compound; symmetry; functional; energy of mixing from PdO and PdSe in the P42/mmc structure [meV/atom]
Pd2SeO; Fmmm; DFT-LDA; 209.2